r²SCAN predicts that hexagonal SiC (4H, P6₃mc) with 3.0×10²¹ P atoms/cm³ occupying 6.25% of the Si positions (periodic array of neutral dopants, site beside 4 C (quasi-cubic), at the undoped r2SCAN lattice, site symmetry 3m) (remark: not checked against measurements; another form is close in energy, and other methods may prefer it) has a mean nearest-neighbor distance of P of 1.838 Å, a shortest nearest-neighbor distance of P of 1.824 Å, a longest nearest-neighbor distance of P of 1.843 Å, a displacement of P from the lattice site of 0.00 Å, a mean nearest-neighbor distance of the replaced atom in the undoped host of 1.885 Å and a mean linear lattice strain if the cell were freed of -0.168 %.